Simulation summary

compound	space group	system	theory	remark	result
PbFCl-type SrClF	-	O atom occupying a F lattice site (O_F)	r²SCAN with HSE06 band edges	-	transition level above valence band (+2/+1) 0.33 eV; transition level below conduction band (+2/+1) 7.04 eV; transition level above valence band (+1/0) 1.87 eV; transition level below conduction band (+1/0) 5.49 eV; transition level above valence band (0/-1) 2.55 eV; transition level below conduction band (0/-1) 4.82 eV
V₂Te₂O₉	P2₁/c, No. 14	vacancy on the O sublattice (v_O), crystallographic site 4e, x/a = 0.19, y/b = 0.64, z/c = 0.95	r²SCAN with HSE06 band edges	further charges may be stable	transition level above valence band (+2/+1) 2.10 eV; transition level below conduction band (+2/+1) 1.13 eV
4H-SiC	P63mc	Si vacancy	r2SCAN	v_Si can rearrange into a lower defect	transition level above valence band (0/-1) 0.90 eV; transition level above valence band (-1/-2) 2.03 eV; transition level above valence band (-2/-3) 2.34 eV
chalcopyrite BeSnP₂	-	Sn antisite on the Be site (Sn_Be)	r²SCAN with HSE06 band edges	further charges may be stable	transition level above valence band (+2/+1) 1.50 eV; transition level below conduction band (+2/+1) 0.14 eV; transition level above valence band (+1/0) 1.61 eV; transition level below conduction band (+1/0) 0.03 eV
Zn₂Sn₂AsP₃	C2, No. 5	Ni atom occupying a Sn lattice site (Ni_Sn)	r²SCAN with HSE06 band edges	further charges may be stable	transition level above valence band (-1/-2) 0.98 eV; transition level below conduction band (-1/-2) 0.42 eV
Bi₂ZnZrO₆	R3, No. 146	Cr atom occupying a Zr lattice site (Cr_Zr)	HSE06	-	transition level above valence band (-1/-4) 3.87 eV; transition level below conduction band (-1/-4) 0.39 eV
monoclinic AlNbO4	C2/m	Cl on O's site, site 4i at 0.37 0 0.81	r²SCAN with HSE06 band edges	further charges may be stable	transition level above valence band (+1/0) 3.58 eV; transition level below conduction band (+1/0) 1.09 eV
hexagonal La2O3	P-3m1	F on O's site next to Ge on La's site	HSE06	-	transition level above valence band (+2/0) 3.33 eV; transition level below conduction band (+2/0) 1.98 eV
WZ InAs	-	As self-interstitial (Asᵢ)	r²SCAN+rVV10 with HSE06 band edges	-	transition level above valence band (+1/0) 0.36 eV; transition level below conduction band (+1/0) 0.10 eV
Ag₂SnTeS₂	Imm2, No. 44	Sr atom occupying an Ag lattice site (Sr_Ag)	HSE06	-	transition level above valence band (+1/0) 0.92 eV; transition level below conduction band (+1/0) 0.01 eV
monoclinic HfO2	P21/c	Sc on Hf's site next to interstitial F	HSE06	the host may rearrange around Sc_Hf–F_i(-1); Sc_Hf–F_i can rearrange into a lower defect	transition level above valence band (-1/-2) 1.62 eV; transition level below conduction band (-1/-2) 4.07 eV
β-Ga2O3	C2/m	C on O's site next to Zr on Ga's site	PBE0	C_O–Zr_Ga(+4) has rearranged away from the named sites; C_O–Zr_Ga(+4) may not be converged	transition level above valence band (+4/+1) 2.44 eV
Mg2ZnSeS2	Cmc21	Zn vacancy	HSE06	-	transition level above valence band (+2/0) 0.94 eV; transition level below conduction band (+2/0) 2.87 eV; transition level above valence band (0/-1) 1.61 eV; transition level below conduction band (0/-1) 2.20 eV; transition level above valence band (-1/-2) 1.63 eV; transition level below conduction band (-1/-2) 2.18 eV
tetragonal LaBiOS₂	-	vacancy on the O sublattice (V_O)	HSE06	further charges may be stable; The perfect crystal gains by a distortion that a defect or a carrier set off in another calculation, so it is probably unstable at 0 K, and these numbers are for the undistorted form	transition level above valence band (+2/+1) 1.24 eV; transition level below conduction band (+2/+1) 0.00 eV; transition level above valence band (+1/0) 1.24 eV; transition level below conduction band (+1/0) 0.00 eV
Ca3(BO3)2	R-3c	Si on B's site	DD-RSH-CAM	-	transition level above valence band (+1/0) 5.10 eV; transition level below conduction band (+1/0) 3.69 eV; transition level above valence band (0/-1) 5.36 eV; transition level below conduction band (0/-1) 3.43 eV
Zn₂BeO₃	Imm2, No. 44	vacancy on the O sublattice (V_O), 2b site (0, 0.5, 0.3)	HSE06	further charges may be stable	transition level above valence band (+2/+1) 2.10 eV; transition level below conduction band (+2/+1) 1.47 eV; transition level above valence band (+1/0) 2.16 eV; transition level below conduction band (+1/0) 1.41 eV